Calculations on tetragonal MgHfNi₂ in P4/mmm with r²SCAN yield a ρ × λ (worst axis) of 9.18 ×10⁻¹⁶ Ω m².
Calculations on tetragonal Ni₅AuAl₄ in P4/mmm with r²SCAN yield a Fermi-level density of states of 0.45 per eV per atom.
Calculations on rhombohedral SrHgGa₂Cl₈ in R3̄ with r2SCAN+rVV10 yield a barycentre of the filled part of the Cl 3p band referenced to the valence band edge Ev of -3.54 eV.
With r2SCAN+U, we obtain for rhombohedral SrMn₂(PO₄)₂ in R3̄ a total magnetic moment per atom of 0.0 μB per atom.